LAK on r2SCAN geometries predicts that an O atom (bonded to 3 In and 1 Zn; 3.14 Å from the defect) at interstitial H (charge +1; as a hydroxyl; nearest metals In at 2.4 Å, In at 2.7 Å, In at 2.8 Å, In at 2.9 Å and In at 3.3 Å) in amorphous In-Zn oxide (In:Zn = 2:1) (remark: such values missed their lab check; a learned potential made the glass) has a quadrupole coupling C_Q of ¹⁷O of -3.35 MHz.
r2SCAN predicts that Ga_{P} in InP (net spin 2 μB at charge 0 and 1 μB at charge -1) (remark: the spin is unsure) has a mass-weighted displacement ΔQ between the charge states (0/-1) of 3.25 amu^½ Å and a largest displacement of an atom between the charge states (0/-1) of 0.15 Å.
a mean-field microkinetic model on rev-vdW-DF2 (worse than guessing on published processes) predicts that thermal ALD of RuAl on Al-terminated RuAl(100) from RuCl4, then AlCl3, then H2 (doses: 10 Pa for 2 s then 100 Pa for 10 s then 100 Pa for 10 s, with 5 s purges) (remark: this model missed its lab check; growth from the precursor alone may be false; no growth of RuAl; that may be false, as this functional puts deposition too far uphill; not yet steady) has a net Al growth per cycle (200 °C) of 0.00 atoms/nm² and a net Ru growth per cycle (200 °C) of 0.042 atoms/nm².
r2SCAN+rVV10 predicts that one Ne atom in a-Al2O3 (at one cell's bottleneck, in a ring of 5 Al and 5 O atoms, centred 1.82 Å from the nearest atom of the undisturbed glass, closest contact Ne to Al 2.01 Å, at the transition state) (remark: a learned potential made the glass) has a harmonic wavenumber of the guest with the glass held still (highest mode) of 480 cm-1 and a harmonic wavenumber of the guest with the glass held still (2nd highest mode) of 320 cm-1.
r2SCAN+rVV10 gives Gd-substituted Al0.67Sc0.33N in the zinc blende structure, with a Gd cation site fraction of 8.33% (stress-free, one quasi-random Al28Sc16Gd4N48 cell) an effective coordination number of N of 3.7 and a mean bond length of N of 1.973 Å.
r2SCAN+rVV10//rev-vdW-DF2 gives CH2CN on the N/Ti-terminated (100) surface of TiN (remark: the same calculation in rev-vdW-DF2 missed its lab check) a formation energy (against CH4(g), NH3(g) and H2(g)) of 2.74 eV.
HSE06+D3(BJ)//r2SCAN+rVV10 predicts that Sb4 supported on H-capped Si(111), with a single H atom per top-layer Si atom (lowest form found, unreacted with the surface) (remark: the same calculation in r2SCAN+rVV10 missed its lab check; rests on an intact structure that is metastable against reacting with the surface) has a binding energy per atom against isolated adatoms (positive if bound) of 2.17 eV and an energy to split into adsorbed clusters of 2 and 2 atoms of 3.39 eV.
LAK on r2SCAN geometries gives an O atom (bonded to 3 In; 2.79 Å from the defect) at an O vacancy (charge +2; the missing O was bonded to 3 In and 1 Ga; nearest metals In at 2.2 Å, Ga at 2.2 Å, In at 2.4 Å, In at 2.7 Å and Zn at 3.0 Å) in non-crystalline In–Ga–Zn oxide with [In]:[Ga]:[Zn] = 4:1:1 (remark: such values missed their lab check; a learned potential made the glass; includes a lasting rearrangement of the glass) a quadrupole coupling C_Q of ¹⁷O of -3.00 MHz.
r2SCAN predicts that Si substituting for Co at the coincidence interface of Si-terminated CoSi2(111) with N-terminated wurtzite AlN(000-1) (substituting for Co 1.1 Å from the interface plane, one antisite atom per 1.10 nm², matched at 9:13 surface cells, rotated by 13.9°, AlN strained by 0.7% and 0.7%) (remark: not checked against measurements; an idealized interface, with no sites tried inside the AlN) has a segregation energy from a substitutional site in bulk CoSi2 (negative if bound) of -0.74 eV.
binary-encounter-Bethe (BEB) theory on Hartree-Fock orbitals with an ωB97M-V threshold gives gaseous MnO(OH)2 (name: dihydroxooxomanganese) (remark: not checked against measurements; its ionization threshold is unsure; Hartree-Fock's electronic state may differ from DFT's) a total electron-impact ionization cross section at 12 eV of 0.0569 Å², a total electron-impact ionization cross section at 15 eV of 0.372 Å², a total electron-impact ionization cross section at 20 eV of 1.57 Å², a total electron-impact ionization cross section at 30 eV of 3.82 Å², a total electron-impact ionization cross section at 50 eV of 6.13 Å² and a total electron-impact ionization cross section at 70 eV of 7.03 Å².
LDA gives Al-doped rutile TiO2 with 2 Al replacing Ti and 1 O vacancy per 16 formula units (lowest arrangement found, (101) film clamped to the lattice of RuO2, space group P1, the ideal rutile cell's axes, single domain at 0 K and fixed strain) (remark: the same calculation in r2SCAN+rVV10 missed its lab check; the rutile cell can't hold a distortion that may lower it; functionals disagree over twofold along one direction; for one orientation of the dopants; the cell is polar, so this may be a frozen ferroelectric's response; undoped rutile TiO2 comes out much too soft) a mean static permittivity of 138, a static permittivity normal to the film of 231, a static permittivity along a of 74.9, a static permittivity along b of 63.7 and a static permittivity along c of 277.
HSE06 gives V_{Ga} in β-Ga2O3 in C2/m (charge +1, spin 1, on the Ga site with 4 O at a mean 1.84 Å, about C1 symmetry, nucleus: Ga with 5 O at 1.88 to 2.05 Å, part of the defect, 3.5 Å from the atom with the most spin) (remark: a lower, rearranged state exists; the state is in doubt) a quadrupole coupling eQVzz/h of ⁶⁹Ga of -25.9 MHz, a field-gradient asymmetry η of 0.76, a net spin on the atom (in its Voronoi cell) of -0.002 electrons and a net p spin on the atom (in its PAW sphere) of -0.001 electrons.
transition-state theory on optB88-vdW//r2SCAN+rVV10 predicts that the reaction O-H* + Mo(NtBu)2(NMe2)2 → O-Mo(NtBu)(NHtBu)(NMe2)2* (Mo(NtBu)2(NMe2)2 = bis(tert-butylimido)bis(dimethylamido)molybdenum) on SiOCH, modeled as methylated amorphous SiO2 with 2.8 Si-CH3 and 1.4 OH per nm² (1.45 nm² cell, gas at 10 Pa) (remark: r2SCAN+rVV10 missed its lab check on sticking probabilities; one patch of a glass that a learned potential made; the slab may have a lower form; with estimated vibrations) has a log10 of the rate constant of the reaction from the adsorbed state in s⁻¹ (250 °C) of 8.9.
ωB97M-V/SMD//B3LYP-D4 predicts that the aqueous cleavage of the Si-O bond of Si(OH)2F-OSi(OH)3 (a cluster model of SiO2) by HF with H3PO4 (3 further explicit waters, etchant at 1 mol/L, its parts already together, associative path) (remark: this method missed its lab check; the change with temperature is unreliable) has a Gibbs energy barrier at 80 °C (largest rise from the reactants or any minimum reached first) of 61.8 kJ/mol, a log10 of the Eyring rate per bond in s⁻¹ (80 °C, 1 mol/L of preassociated etchant) of 3.7, a Gibbs energy barrier at 160 °C (largest rise from the reactants or any minimum reached first) of 82.3 kJ/mol and a log10 of the Eyring rate per bond in s⁻¹ (160 °C, 1 mol/L of preassociated etchant) of 3.0.
r2SCAN+rVV10 gives the reaction HfCp(NMe2)3 → C11H22HfN3* + H* (by C-H scission; HfCp(NMe2)3 = (cyclopentadienyl)tris(dimethylamido)hafnium) at a full inhibitor layer of ethanol (bound by EtOH → C2H5O* + ½ H2; 5.7 per nm²) on clean (0001) facet of Ru (1.57 nm² cell) (remark: not checked against measurements; an unconfirmed saddle; the inhibitors move aside, over an unknown barrier) a transition-state energy (relative to the separated reactants) of 0.93 eV, an activation barrier (from the adsorbed state) of 1.57 eV and a shift of the transition-state energy by the inhibitor (inhibited less uninhibited surface, each at its best site) of 3.98 eV.
PBEsol predicts that Ruddlesden-Popper Sr4Ti3O10 with 2 Al for Ti and 1 O vacancy in 2 formula units (lowest arrangement found, stress-free, space group Amm2, the ideal Ruddlesden-Popper cell's axes a ≤ b) (remark: the same calculation in PBEsol on the r2SCAN+rVV10 structure missed its lab check) has an optical permittivity along a of 4.93, an optical permittivity along b of 4.93 and an optical permittivity along c of 4.85.
r2SCAN + SOC + Boltzmann transport with a constant mean free path gives LaRh3 in P63/mmc (r2SCAN structure) (remark: the same calculation in r2SCAN missed its lab check) an ordinary weak-field Hall coefficient at 295 K (negative if electron-like) (field along a) of -3.60 ×10⁻¹⁰ m³/C, an ordinary weak-field Hall coefficient at 295 K (negative if electron-like) (field along c) of 2.99 ×10⁻¹⁰ m³/C and an ordinary weak-field Hall coefficient at 295 K (negative if electron-like) (averaged over directions) of -1.41 ×10⁻¹⁰ m³/C.
r2SCAN-D4//ωB97X-D3(BJ) predicts that the gas-phase ion-pair formation e⁻ + PH2(NEt2) → PH2⁻ + NEt2⁺ (rearranged) + e⁻ (remark: not checked against measurements) has a thermochemical threshold energy at 0 K of 6.55 eV.
HSE06 gives Ti_{i} in baddeleyite (ZrO2) a distance from the Ti atom to its nearest neighbour, O (charge +4) of 1.81 Å, a distance from the Ti atom to its nearest neighbour, O (charge +3) of 1.92 Å, a distance from the Ti atom to its nearest neighbour, O (charge +2) of 1.92 Å, a distance from the Ti atom to its nearest neighbour, O (charge +1) of 2.02 Å, a distance from the Ti atom to its nearest neighbour, O (charge 0) of 2.01 Å and a distance from the Ti atom to its nearest neighbour, O (charge -1) of 2.03 Å.
BEEF-vdW on rev-vdW-DF2 geometries predicts that an ordered monolayer of the carboxylic acid C9H18O2 (R-COOH → RCOO* + ½ H2, R = octyl) on clean Ag(111) single-crystal surface (4.63 molecules per nm², 1 per cell) (remark: this kind of calculation missed its lab check; such changes were mostly too negative) has a change in work function on coating of -0.26 eV.
LAK + Landauer transport gives the Σ9 (552)/(-1-12)[1-10] asymmetric tilt grain boundary in fcc Cu (remark: the same calculation in r2SCAN missed its lab check; may depend on the cell's size; the boundary changed form in its last relaxation) a specific resistance of 0.192 fΩ m², a mean electron reflection probability (incident from the (552) grain) of 18.7 %, a mean electron reflection probability (incident from the (-1-12) grain) of 17.1 % and a Landauer conductance per area of 0.9333 ×10¹⁵ S/m².
scalar-relativistic Hartree-Fock predicts that the isolated neutral Ti–Pd diatomic system (lowest electronic state found, relative to the separate atoms) (remark: not checked against measurements) has an interaction energy (1.2 Å apart) of 46.07 eV, an interaction energy (1.3 Å apart) of 29.08 eV, an interaction energy (1.4 Å apart) of 18.38 eV, an interaction energy (1.5 Å apart) of 11.73 eV, an interaction energy (1.6 Å apart) of 7.609 eV and an interaction energy (1.8 Å apart) of 3.228 eV.
harmonic transition-state theory on rev-vdW-DF2 predicts that the reaction SiH3SiH2* → SiH3* + SiH2* on Si-terminated IrSi(011) (axes b < a < c) (remark: this method missed its lab check on barriers; an adsorbate has partly split; further bonds break past the saddle) has a log10 of the forward rate constant in s⁻¹ (200 °C) of 5.8, a log10 of the forward rate constant in s⁻¹ (300 °C) of 7.1 and a log10 of the forward rate constant in s⁻¹ (400 °C) of 7.9.
r2SCAN predicts that an In atom (with a share of the trapped electrons; neighbours O at 2.11, 2.14, 2.21, 2.24 and 2.34 Å; nearest metal In at 3.03 Å; 4.46 Å from the defect) at interstitial H (charge -1; as a hydroxyl; nearest metals Ga at 2.4 Å, In at 2.8 Å, In at 2.8 Å, Ga at 2.9 Å and Zn at 2.9 Å) in low-density a-InGaZnO4 model with ρ = 5.53 g·cm⁻³ (remark: a learned potential made the glass; it may ionize in a larger cell; metals trap two of the electrons, and in HSE06 such forms are almost never as stable as charge +1; includes a lasting rearrangement of the glass) has a gain of s electrons in the atom's sphere (relative to the same atom without the defect) of 0.05.
r2SCAN with semicore states gives an In atom (bonded to 6 O at 2.11 to 2.31 Å) in amorphous In-Ga-Zn oxide (In:Ga:Zn = 4:2:3) (defect-free, quenched sample 3) (remark: such values missed their lab check, which had only other elements; a learned potential made the glass) a quadrupole coupling C_Q of ¹¹⁵In of 170 MHz.
r2SCAN-D4 on a saddle from the learned potential OrbMol-v2 gives RhH(CO)4 + Al(CH3)3 → Rh(CH3)(CO)4 + AlH(CH3)2 (gas-phase ligand exchange) (remark: not checked against measurements; DFT didn't confirm this saddle) a transition-state electronic energy relative to the separated reactants (singlet path) of 167.9 kJ/mol.
ωB97M-V//r2SCAN+rVV10 predicts that H-capped diamond(111) (one H on every first-layer C) with adsorbed NH3 (coverage 1.14 per nm², intact) (remark: not checked against measurements) has an adsorption energy (negative if bound) of -0.14 eV.
LAK ΔSCF on r2SCAN geometries predicts that an In atom (with a share of the trapped electrons; neighbours O at 2.18, 2.18, 2.45 and 2.53 Å; nearest metal Ga at 2.67 Å; 3.57 Å from the defect) at interstitial H (charge -1; as a hydroxyl; nearest metals Ga at 2.5 Å, Ga at 2.5 Å, Ga at 2.7 Å, Ga at 3.0 Å and Ga at 3.1 Å) in amorphous indium gallium oxide with an atomic In:Ga ratio of 1:5 (remark: not checked against measurements; a learned potential made the glass; metals trap two of the electrons, and in HSE06 such forms are almost never as stable as charge +1; includes a lasting rearrangement of the glass; without the cell's charged background, about 0.2 eV higher per unit of positive charge) has a core-level In 3d binding-energy shift (relative to its element's mean in the defect-free film) of -0.50 eV.
LDA predicts that the intermediate structure of antiparallel bilayer HfSe2 halfway between its AbC-AcB and AbC-BaC states (sites lettered from the bottom, anions in capitals, in an applied vertical field D/ε0, positive upward, atoms held fixed) (remark: not checked against measurements; rough where the gap nearly closes) has an energy relative to AbC AcB stacking at 2 V/nm of 13.57 meV per unit cell.
r2SCAN gives Ca-Ti co-doped wurtzite GaN with 16.7% Ca and 16.7% Ti on the cation sites (stress-free, one quasi-random Ga32Ca8Ti8N48 cell) (remark: the same calculation in HSE06 missed its lab check) a calculated band gap (counting any defect levels) of 1.75 eV.
r2SCAN ΔSCF on r2SCAN+rVV10 geometries predicts that a C atom (bonded to 2 O and C) of intact adsorbed EtCOOH on hydroxylated monoclinic HfO2(-111), with 2.3 terminal OH and 2.3 bridging OH per nm² (coverage 0.76 per nm²) (remark: its lab check passed, but had no case like this; at best metastable, as a reacted form is lower; less sure, as electrons probably drifted into a level that the hole pulls down) has a core-level C 1s binding energy (from the vacuum level of the adsorbate-free surface, calibrated to one measured line) of 294.17 eV.
HISS predicts that F occupying the oxygen site in amorphous 3:1:1 In-Ga-Zn oxide (at an O site originally bonded to Ga at 2.00 Å, In at 2.19 Å, In at 2.32 Å, In at 2.34 Å) (remark: a learned potential made the glass; not checked against measurements; one site in one model) has a transition level below conduction band (+1/-1) of -0.50 eV.